amorphous indium gallium oxide with an atomic In:Ga ratio of 1:2, Ga atom (with a share of the trapped electrons; neighbours O at 1.90, 1.93 and 1.94 Å; nearest metal Ga at 2.62 Å; 1.71 Å from the defect) at an O vacancy with one H 2.3 Å away (charge -1; as H on metal; the missing O was bonded to 1 In and 3 Ga; the metals nearest to the vacant site are Ga at 1.6 Å, Ga at 1.7 Å, Ga at 2.3 Å, In at 2.7 Å and Ga at 3.3 Å)
functional: HSE06 on r²SCAN geometries
remark: such values missed their lab check; a learned potential made the glass; metals trap two of the electrons, and in HSE06 such forms are almost never as stable as charge +1; the sign means little, as η is near 1
⁷¹Ga QCC (C_Q): 18.3 MHz
EFG asymmetry parameter η: 0.97

amorphous In-Ga-Zn oxide (In:Ga:Zn = 1:4:1), Ga atom (bonded to 4 O; 3.57 Å from the defect) at interstitial H (charge +1; as a hydroxyl; nearest metals Ga at 2.3 Å, In at 2.8 Å, Ga at 3.0 Å, Zn at 3.1 Å and Ga at 3.2 Å)
functional: LAK on r²SCAN geometries
remark: such values missed their lab check; a learned potential made the glass; includes a lasting rearrangement of the glass
⁷¹Ga QCC (C_Q): 16.8 MHz

amorphous Ga-Zn oxide (Ga:Zn = 2:1), Ga atom (bonded to 5 O; 3.29 Å from the defect) at an O vacancy holding one H (charge -1; as H on metal; the missing O was bonded to 2 Ga and 1 Zn; nearest metals Ga at 1.7 Å, Zn at 2.0 Å, Ga at 2.5 Å, Zn at 3.0 Å and Ga at 3.1 Å)
functional: LAK on r²SCAN geometries
remark: such values missed their lab check; a learned potential made the glass; metals trap two of the electrons
⁷¹Ga QCC (C_Q): 10.6 MHz

amorphous-phase Ga2O3, Ga atom (bonded to 5 O; 3.73 Å from the defect) at interstitial H (charge +1; as a hydroxyl; nearest metals Ga at 2.3 Å, Ga at 2.6 Å, Ga at 2.7 Å, Ga at 2.7 Å and Ga at 2.9 Å)
functional: HSE06 on r²SCAN geometries
remark: such values missed their lab check; a learned potential made the glass
⁷¹Ga QCC (C_Q): -11.9 MHz

amorphous indium gallium oxide with an atomic In:Ga ratio of 1:5, Ga atom (bonded to 5 O; to 6 O without the defect; 2.33 Å from the defect) at an O vacancy (charge +2; the missing O was bonded to 3 Ga; nearest metals Ga at 2.0 Å, Ga at 2.0 Å, Ga at 2.3 Å, Ga at 2.8 Å and Ga at 3.0 Å)
functional: LAK on r²SCAN geometries
remark: such values missed their lab check; a learned potential made the glass
⁷¹Ga QCC (C_Q): -16.5 MHz

amorphous In-Ga-Zn oxide (In:Ga:Zn = 1:3:6), Ga atom (bonded to 4 O; 3.64 Å from the defect) at interstitial H (charge +1; as a hydroxyl; nearest metals Zn at 2.3 Å, Zn at 2.4 Å, Zn at 2.5 Å, Zn at 2.6 Å and In at 2.8 Å)
functional: r2SCAN
remark: such values missed their lab check; a learned potential made the glass; includes a lasting rearrangement of the glass
⁷¹Ga QCC (C_Q): 18.4 MHz
EFG asymmetry parameter η: 0.75

amorphous In-Ga-Zn oxide (In:Ga:Zn = 3:1:1), Ga atom (bonded to 5 O; 3.26 Å from the defect) at interstitial H (charge -1; as a hydroxyl; nearest metals Ga at 2.5 Å, In at 2.6 Å, In at 2.6 Å, Ga at 2.6 Å and In at 3.1 Å)
functional: r2SCAN
remark: such values missed their lab check; a learned potential made the glass; metals trap two of the electrons, and in HSE06 such forms are almost never as stable as charge +1
⁷¹Ga QCC (C_Q): -23.5 MHz
EFG asymmetry parameter η: 0.27

amorphous Ga-Zn oxide (Ga:Zn = 1:1), Ga atom (bonded to 4 O; 3.62 Å from the defect) at an O vacancy (charge +2; the missing O was bonded to 1 Ga and 2 Zn; nearest metals Zn at 2.5 Å, Zn at 2.5 Å, Ga at 2.8 Å, Ga at 3.1 Å and Ga at 3.4 Å)
functional: LAK on r²SCAN geometries
remark: such values missed their lab check; a learned potential made the glass; includes a lasting rearrangement of the glass
⁷¹Ga QCC (C_Q): -14.9 MHz

amorphous 2:3:1 indium-gallium-zinc oxide, Ga atom (bonded to 4 O; 3.46 Å from the defect) at an O vacancy (charge +2; the missing O was bonded to 2 In, 1 Ga and 1 Zn; nearest metals In at 2.3 Å, In at 2.6 Å, Zn at 2.7 Å, Ga at 2.7 Å and In at 3.4 Å)
functional: r2SCAN
remark: such values missed their lab check; a learned potential made the glass
⁷¹Ga QCC (C_Q): 12.7 MHz
EFG asymmetry parameter η: 0.76

amorphous gallium zinc oxide with an atomic Ga:Zn ratio of 5:1, Ga atom (bonded to 5 O; 3.69 Å from the defect) at an O vacancy (charge +2; the missing O was bonded to 3 Ga; nearest metals Ga at 1.9 Å, Ga at 2.2 Å, Ga at 2.3 Å, Ga at 3.0 Å and Ga at 3.5 Å)
functional: LAK on r²SCAN geometries
remark: such values missed their lab check; a learned potential made the glass
⁷¹Ga QCC (C_Q): -17.1 MHz

amorphous Ga-Zn oxide (Ga:Zn = 1:2), Ga atom (bonded to 5 O; 3.64 Å from the defect) at an O vacancy (charge 0; the missing O was bonded to 1 Ga and 2 Zn; nearest metals Ga at 1.5 Å, Zn at 1.5 Å, Zn at 2.1 Å, Ga at 3.2 Å and Zn at 3.4 Å)
functional: r2SCAN
remark: such values missed their lab check; a learned potential made the glass; the sign means little, as η is near 1
⁷¹Ga QCC (C_Q): -9.0 MHz
EFG asymmetry parameter η: 0.98

low-density a-InGaZnO4 (ρ = 5.24 g/cm³), Ga atom (bonded to 4 O; 3.56 Å from the defect) at an O vacancy with one H 2.4 Å away (charge -1; as H on metal; the missing O was bonded to 1 Ga and 2 Zn; the metals nearest to the vacant site are Zn at 1.5 Å, Ga at 1.6 Å, Zn at 1.6 Å, Zn at 3.5 Å and Ga at 3.6 Å)
functional: HSE06 on r²SCAN geometries
remark: such values missed their lab check; a learned potential made the glass; metals trap two of the electrons, and in HSE06 such forms are almost never as stable as charge +1
⁷¹Ga QCC (C_Q): 20.7 MHz

amorphous 3:2:1 indium-gallium-zinc oxide, Ga atom (neighbours O at 1.84, 1.85 and 1.89 Å; H at 1.53 Å; nearest metal In at 3.00 Å; 1.53 Å from the defect) at interstitial H (charge -1; as H on metal; nearest metals Ga at 1.5 Å, In at 2.3 Å, Ga at 3.4 Å, Ga at 3.7 Å and Zn at 3.8 Å)
functional: HSE06 on r²SCAN geometries
remark: such values missed their lab check; a learned potential made the glass; usually not the lowest form at this charge; includes a lasting rearrangement of the glass
⁷¹Ga QCC (C_Q): -30.7 MHz
EFG asymmetry parameter η: 0.13

amorphous In-Ga-Zn oxide (In:Ga:Zn = 1:2:1), Ga atom (with a share of the trapped electrons; neighbours O at 1.92, 1.92 and 1.99 Å; nearest metal Zn at 2.44 Å; 1.73 Å from the defect) at an O vacancy holding one H (charge -1; as H on metal; the missing O was bonded to 2 In and 1 Ga; nearest metals Zn at 1.6 Å, Ga at 1.7 Å, In at 2.3 Å, In at 2.5 Å and In at 3.7 Å)
functional: LAK on r²SCAN geometries
remark: such values missed their lab check; a learned potential made the glass; metals trap two of the electrons, and in HSE06 such forms are almost never as stable as charge +1
⁷¹Ga QCC (C_Q): -27.9 MHz
EFG asymmetry parameter η: 0.68

amorphous In-Ga oxide (In:Ga = 2:1), Ga atom (bonded to 4 O; 3.96 Å from the defect) at an O vacancy (charge 0; the missing O was bonded to 4 In; nearest metals In at 1.8 Å, In at 1.9 Å, In at 2.4 Å, In at 2.5 Å and Ga at 3.5 Å)
functional: r2SCAN
remark: such values missed their lab check; a learned potential made the glass
⁷¹Ga QCC (C_Q): -24.3 MHz
EFG asymmetry parameter η: 0.58

amorphous gallium zinc oxide with an atomic Ga:Zn ratio of 1:5, Ga atom (bonded to 4 O; 3.30 Å from the defect) at interstitial H (charge -1; as H on metal; nearest metals Zn at 1.6 Å, Zn at 1.7 Å, Zn at 2.8 Å, Zn at 3.1 Å and Zn at 3.2 Å)
functional: LAK on r²SCAN geometries
remark: such values missed their lab check; a learned potential made the glass; usually not the lowest form at this charge; includes a lasting rearrangement of the glass
⁷¹Ga QCC (C_Q): 12.4 MHz